rSCAN gives Sn5C3Ge2 in R3m a density of states within about 0.2 eV of the Fermi level of 0.200 states/eV per atom.
DFT (r2SCAN) gives NiPd₂PtSi₂ in #115 (+1.5% biaxial strain parallel to (100), zero out-of-plane strain) a density of states within about 0.2 eV of the Fermi level of 0.518 states/eV per atom.
DFT (PBE) predicts that GeNiSi in #194 has a density of states within about 0.2 eV of the Fermi level of 0.780 states/eV per atom.
r²SCAN+rVV10 predicts that Co₄Fe₃ in #166 (uniaxial strain ∥ [112̄0]: +2.4%) has a density of states within about 0.2 eV of the Fermi level of 1.506 states/eV per atom.
LDA+U predicts that alpha-Sr2CrO4 in I4/mmm has a density of states within about 0.2 eV of the Fermi level of 0.301 states/eV per atom, a spin polarisation near the Fermi level of 99.95 % and a largest spin moment on one atom of 2.078 μB.
DFT (PBEsol) gives HfN₅Ti₂V₂ in #166 (uniaxial strain ∥ [0001]: +1.6%) a density of states within about 0.2 eV of the Fermi level of 0.494 states/eV per atom, an energy relative to the unstrained cell of 2.590 meV/atom and a uniaxial stress, positive in tension of 5.766 GPa.
DFT (r2SCAN) predicts that Fe₂SbTe in #187 (uniaxial strain ∥ [0001]: -0.8%) has a density of states within about 0.2 eV of the Fermi level of 0.862 states/eV per atom, a mean Fermi velocity of 2.850 10⁵ m/s, a spin polarisation near the Fermi level of -34.80 % and a largest spin moment on one atom of 1.900 μB.
DFT (r2SCAN) gives AsCu₂Mn₂P in #99 (remark: not the ground state) a density of states within about 0.2 eV of the Fermi level of 0.486 states/eV per atom, a spin polarisation near the Fermi level of 1.61 % and a largest spin moment on one atom of 3.248 μB.